Calculated properties

amorphous oxide of Ga and Zn in the atomic ratio 2:1, 19 non-hydroxyl O atoms (those within 4 Å of the defect) at an O vacancy holding two H (charge +2; as one H on metal and a hydroxyl; the missing O was bonded to 2 Ga and 2 Zn; nearest metals Ga at 1.7 Å, Ga at 2.3 Å, Zn at 2.4 Å, Zn at 2.5 Å and Ga at 3.5 Å)
functional: DFT (r2SCAN)
remark: not checked against measurements; a learned potential made the glass; without the cell's charged background, about 0.2 eV higher per unit of positive charge
average defect-induced change in the initial-state O 1s binding energy of the same atoms: 0.21 eV

amorphous Ga2O3, 13 O atoms (those within 4 Å of the defect) at interstitial H (charge -1; as H on metal; nearest metals Ga at 1.5 Å, Ga at 2.6 Å, Ga at 3.4 Å, Ga at 3.4 Å and Ga at 3.5 Å)
functional: DFT (r2SCAN)
remark: not checked against measurements; a learned potential made the glass; usually not the lowest form at this charge; without the cell's charged background, about 0.2 eV higher per unit of positive charge
average defect-induced change in the initial-state O 1s binding energy of the same atoms: -0.06 eV

a-In–Ga–Zn–O with cation ratio In:Ga:Zn = 2:1:3, 12 O atoms (those within 4 Å of the defect) at an O vacancy (charge +2; the missing O was bonded to 2 In and 1 Zn; nearest metals In at 2.3 Å, In at 2.5 Å, Zn at 2.8 Å, Ga at 2.9 Å and Ga at 3.0 Å)
functional: DFT (r2SCAN)
remark: not checked against measurements; a learned potential made the glass; without the cell's charged background, about 0.2 eV higher per unit of positive charge
average defect-induced change in the initial-state O 1s binding energy of the same atoms: 0.00 eV

amorphous In-Ga-Zn oxide (In:Ga:Zn = 2:3:1), 11 O atoms (those within 4 Å of the defect) at an O vacancy (charge +2; the missing O was bonded to 2 In, 1 Ga and 1 Zn; nearest metals In at 2.3 Å, Zn at 2.3 Å, In at 2.9 Å, Ga at 2.9 Å and Ga at 3.4 Å)
functional: DFT (r2SCAN)
remark: not checked against measurements; a learned potential made the glass; without the cell's charged background, about 0.2 eV higher per unit of positive charge
average defect-induced change in the initial-state O 1s binding energy of the same atoms: 0.18 eV

a-In–Ga–Zn–O with cation ratio In:Ga:Zn = 2:1:2, 12 O atoms (those within 4 Å of the defect) at an O vacancy (charge +2; the missing O was bonded to 2 In, 1 Ga and 1 Zn; nearest metals Ga at 1.6 Å, Zn at 1.9 Å, In at 2.5 Å, In at 2.7 Å and In at 3.3 Å)
functional: DFT (r2SCAN)
remark: not checked against measurements; a learned potential made the glass; includes a lasting rearrangement of the glass; without the cell's charged background, about 0.2 eV higher per unit of positive charge
average defect-induced change in the initial-state O 1s binding energy of the same atoms: 0.22 eV

amorphous In-Ga-Zn oxide (In:Ga:Zn = 3:1:1), 12 O atoms (those within 4 Å of the defect) at interstitial H (charge -1; as H on metal; nearest metals In at 1.9 Å, In at 2.2 Å, Ga at 2.8 Å, Zn at 2.9 Å and In at 2.9 Å)
functional: DFT (r2SCAN)
remark: not checked against measurements; a learned potential made the glass; usually not the lowest form at this charge; without the cell's charged background, about 0.2 eV higher per unit of positive charge
average defect-induced change in the initial-state O 1s binding energy of the same atoms: -0.20 eV

amorphous oxide of Ga and Zn in the atomic ratio 1:2, 13 O atoms (those within 4 Å of the defect) at an O vacancy holding one H (charge +1; as H on metal; the missing O was bonded to 1 Ga and 3 Zn; nearest metals Zn at 1.8 Å, Zn at 1.9 Å, Zn at 2.8 Å, Ga at 3.0 Å and Zn at 3.2 Å)
functional: DFT (r2SCAN)
remark: not checked against measurements; a learned potential made the glass; includes a lasting rearrangement of the glass; without the cell's charged background, about 0.2 eV higher per unit of positive charge
average defect-induced change in the initial-state O 1s binding energy of the same atoms: 0.02 eV

a-In–Ga–Zn–O with cation ratio In:Ga:Zn = 1:4:1, 16 O atoms (those within 4 Å of the defect) at an O vacancy holding one H (charge -1; as H on metal; the missing O was bonded to 2 Ga; nearest metals Ga at 1.9 Å, Ga at 2.3 Å, Zn at 2.6 Å, Ga at 2.9 Å and Zn at 3.0 Å)
functional: DFT (r2SCAN)
remark: not checked against measurements; a learned potential made the glass; metals trap two of the electrons, and in HSE06 such forms are almost never as stable as charge +1; without the cell's charged background, about 0.2 eV higher per unit of positive charge
average defect-induced change in the initial-state O 1s binding energy of the same atoms: -0.15 eV

amorphous oxide of In and Ga in the atomic ratio 1:2, 14 O atoms (those within 4 Å of the defect) at an O vacancy holding one H (charge -1; as H on metal; the missing O was bonded to 3 In and 1 Ga; nearest metals Ga at 1.8 Å, In at 2.2 Å, In at 2.4 Å, In at 2.7 Å and Ga at 2.8 Å)
functional: DFT (r2SCAN)
remark: not checked against measurements; a learned potential made the glass; metals trap two of the electrons, and in HSE06 such forms are almost never as stable as charge +1; includes a lasting rearrangement of the glass; without the cell's charged background, about 0.2 eV higher per unit of positive charge
average defect-induced change in the initial-state O 1s binding energy of the same atoms: 0.09 eV

amorphous In-Ga oxide (In:Ga = 1:5), 13 O atoms (those within 4 Å of the defect) at an O vacancy holding one H (charge -1; as H on metal; the missing O was bonded to 3 Ga; nearest metals Ga at 1.8 Å, Ga at 1.8 Å, Ga at 2.6 Å, Ga at 3.4 Å and Ga at 3.5 Å)
functional: DFT (r2SCAN)
remark: not checked against measurements; a learned potential made the glass; metals trap two of the electrons, and in HSE06 such forms are almost never as stable as charge +1; includes a lasting rearrangement of the glass; without the cell's charged background, about 0.2 eV higher per unit of positive charge
average defect-induced change in the initial-state O 1s binding energy of the same atoms: -0.05 eV

amorphous oxide of Ga and Zn in the atomic ratio 5:1, 11 O atoms (those within 4 Å of the defect) at interstitial H (charge -1; as H on metal; nearest metals Ga at 1.5 Å, Ga at 2.4 Å, Ga at 2.6 Å, Ga at 3.0 Å and Ga at 3.1 Å)
functional: DFT (r2SCAN)
remark: not checked against measurements; a learned potential made the glass; usually not the lowest form at this charge; without the cell's charged background, about 0.2 eV higher per unit of positive charge
average defect-induced change in the initial-state O 1s binding energy of the same atoms: -0.14 eV

amorphous oxide of Ga and Zn in the atomic ratio 1:1, 13 O atoms (those within 4 Å of the defect) at an O vacancy (charge 0; the missing O was bonded to 1 Ga and 3 Zn; nearest metals Zn at 1.5 Å, Zn at 1.6 Å, Zn at 1.9 Å, Ga at 1.9 Å and Zn at 3.7 Å)
functional: DFT (r2SCAN)
remark: not checked against measurements; a learned potential made the glass
average defect-induced change in the initial-state O 1s binding energy of the same atoms: 0.10 eV

amorphous oxide of Ga and Zn in the atomic ratio 1:5, 14 O atoms (those within 4 Å of the defect) at an O vacancy with one H 2.1 Å away (charge -1; as H on metal; the missing O was bonded to 1 Ga and 2 Zn; the metals nearest to the vacant site are Ga at 1.4 Å, Zn at 1.7 Å, Zn at 1.7 Å, Zn at 2.9 Å and Ga at 3.2 Å)
functional: DFT (r2SCAN)
remark: not checked against measurements; a learned potential made the glass; metals trap two of the electrons, and in HSE06 such forms are almost never as stable as charge +1; without the cell's charged background, about 0.2 eV higher per unit of positive charge
average defect-induced change in the initial-state O 1s binding energy of the same atoms: -0.17 eV

amorphous Al2O3 on amorphous In3GaZn2O8, model's 2 O atoms bonded to two Al and one Zn in the amorphous Al2O3 in a stack
functional: PBEsol on HSE06 geometries
remark: atoms' shifts narrowly missed their lab check; one small model of the interface
⟨ΔEB⟩ of O 1s (initial state, zero at the mean line inside the amorphous Al2O3): 0.15 eV
min. initial-state O 1s CLS (vs. a-Al2O3 interior average): -0.12 eV
highest O 1s core-level BE shift excluding final-state effects, referenced to the mean line inside the amorphous Al2O3: 0.43 eV

a-In–Ga–Zn–O with cation ratio In:Ga:Zn = 1:1:2, 11 O atoms (those within 4 Å of the defect) at an O vacancy (charge 0; the missing O was bonded to 2 In, 1 Ga and 1 Zn; nearest metals Ga at 1.6 Å, In at 1.9 Å, Zn at 2.3 Å, In at 2.7 Å and Ga at 3.0 Å)
functional: DFT (r2SCAN)
remark: not checked against measurements; a learned potential made the glass; includes a lasting rearrangement of the glass
average defect-induced change in the initial-state O 1s binding energy of the same atoms: 0.02 eV

amorphous oxide of In and Zn in the atomic ratio 2:1, 11 non-hydroxyl O atoms (those within 4 Å of the defect) at interstitial H (charge +1; as a hydroxyl; nearest metals Zn at 2.5 Å, In at 2.6 Å, In at 2.6 Å, Zn at 2.7 Å and In at 2.8 Å)
functional: DFT (r2SCAN)
remark: not checked against measurements; a learned potential made the glass; without the cell's charged background, about 0.2 eV higher per unit of positive charge
average defect-induced change in the initial-state O 1s binding energy of the same atoms: 0.10 eV

amorphous oxide of In and Zn in the atomic ratio 5:1, 13 O atoms (those within 4 Å of the defect) at interstitial H (charge -1; as H on metal; nearest metals In at 1.9 Å, In at 1.9 Å, In at 3.2 Å, In at 3.2 Å and In at 3.5 Å)
functional: DFT (r2SCAN)
remark: not checked against measurements; a learned potential made the glass; usually not the lowest form at this charge; includes a lasting rearrangement of the glass; without the cell's charged background, about 0.2 eV higher per unit of positive charge
average defect-induced change in the initial-state O 1s binding energy of the same atoms: 0.04 eV

amorphous oxide of In and Zn in the atomic ratio 1:2, 12 non-hydroxyl O atoms (those within 4 Å of the defect) at interstitial H (charge -1; as a hydroxyl; nearest metals Zn at 2.5 Å, Zn at 2.7 Å, In at 2.8 Å, Zn at 2.8 Å and In at 3.1 Å)
functional: DFT (r2SCAN)
remark: not checked against measurements; a learned potential made the glass; it may ionize in a larger cell; metals trap two of the electrons, and in HSE06 such forms are almost never as stable as charge +1; includes a lasting rearrangement of the glass; without the cell's charged background, about 0.2 eV higher per unit of positive charge
average defect-induced change in the initial-state O 1s binding energy of the same atoms: -0.11 eV

amorphous oxide of In and Ga in the atomic ratio 1:1, 11 non-hydroxyl O atoms (those within 4 Å of the defect) at interstitial H (charge -1; as a hydroxyl; nearest metals In at 2.4 Å, Ga at 2.4 Å, Ga at 2.5 Å, Ga at 2.8 Å and Ga at 3.1 Å)
functional: DFT (r2SCAN)
remark: not checked against measurements; a learned potential made the glass; it may ionize in a larger cell; metals trap two of the electrons, and in HSE06 such forms are almost never as stable as charge +1; without the cell's charged background, about 0.2 eV higher per unit of positive charge
average defect-induced change in the initial-state O 1s binding energy of the same atoms: -0.13 eV

amorphous oxide of In and Ga in the atomic ratio 2:1, 14 non-hydroxyl O atoms (those within 4 Å of the defect) at interstitial H (charge -1; as a hydroxyl; nearest metals Ga at 2.3 Å, In at 2.4 Å, In at 2.5 Å, In at 2.7 Å and In at 2.8 Å)
functional: DFT (r2SCAN)
remark: not checked against measurements; a learned potential made the glass; it may ionize in a larger cell; metals trap two of the electrons, and in HSE06 such forms are almost never as stable as charge +1; without the cell's charged background, about 0.2 eV higher per unit of positive charge
average defect-induced change in the initial-state O 1s binding energy of the same atoms: 0.03 eV

a-InGaZnO4 at a low density of 5.24 g/cm³, 11 non-hydroxyl O atoms (those within 4 Å of the defect) at interstitial H (charge +1; as a hydroxyl; nearest metals Ga at 2.4 Å, In at 2.6 Å, Zn at 2.7 Å, Ga at 2.9 Å and Zn at 3.4 Å)
functional: DFT (r2SCAN)
remark: not checked against measurements; a learned potential made the glass; without the cell's charged background, about 0.2 eV higher per unit of positive charge
average defect-induced change in the initial-state O 1s binding energy of the same atoms: 0.16 eV

a-In–Ga–Zn–O with cation ratio In:Ga:Zn = 3:1:2, 13 O atoms (those within 4 Å of the defect) at an O vacancy holding one H (charge -1; as H on metal; the missing O was bonded to 1 In, 1 Ga and 2 Zn; nearest metals Ga at 2.0 Å, Zn at 2.1 Å, Zn at 2.1 Å, In at 2.5 Å and Ga at 3.3 Å)
functional: DFT (r2SCAN)
remark: not checked against measurements; a learned potential made the glass; it may ionize in a larger cell; metals trap two of the electrons, and in HSE06 such forms are almost never as stable as charge +1; without the cell's charged background, about 0.2 eV higher per unit of positive charge
average defect-induced change in the initial-state O 1s binding energy of the same atoms: -0.09 eV

a-In–Ga–Zn–O with cation ratio In:Ga:Zn = 1:1:4, 10 non-hydroxyl O atoms (those within 4 Å of the defect) at interstitial H (charge +1; as a hydroxyl; nearest metals Zn at 2.4 Å, Zn at 2.4 Å, Zn at 2.4 Å, Zn at 2.6 Å and In at 2.7 Å)
functional: DFT (r2SCAN)
remark: not checked against measurements; a learned potential made the glass; includes a lasting rearrangement of the glass; without the cell's charged background, about 0.2 eV higher per unit of positive charge
average defect-induced change in the initial-state O 1s binding energy of the same atoms: 0.06 eV

a-In–Ga–Zn–O with cation ratio In:Ga:Zn = 5:1:6, 12 O atoms (those within 4 Å of the defect) at interstitial H (charge -1; as H on metal; nearest metals In at 1.9 Å, In at 2.1 Å, Zn at 2.7 Å, Zn at 2.9 Å and In at 3.1 Å)
functional: DFT (r2SCAN)
remark: not checked against measurements; a learned potential made the glass; usually not the lowest form at this charge; without the cell's charged background, about 0.2 eV higher per unit of positive charge
average defect-induced change in the initial-state O 1s binding energy of the same atoms: -0.01 eV

a-In–Ga–Zn–O with cation ratio In:Ga:Zn = 1:3:6, 12 non-hydroxyl O atoms (those within 4 Å of the defect) at interstitial H (charge +1; as a hydroxyl; nearest metals Zn at 2.3 Å, Zn at 2.4 Å, Zn at 2.5 Å, Zn at 2.6 Å and In at 2.8 Å)
functional: DFT (r2SCAN)
remark: not checked against measurements; a learned potential made the glass; includes a lasting rearrangement of the glass; without the cell's charged background, about 0.2 eV higher per unit of positive charge
average defect-induced change in the initial-state O 1s binding energy of the same atoms: -0.04 eV